Calculated properties

## TaNbO5 in P2/m, no. 10
PET-MAD-S 1.6 (machine-learned potential) results
volume: 13.8 Å3/atom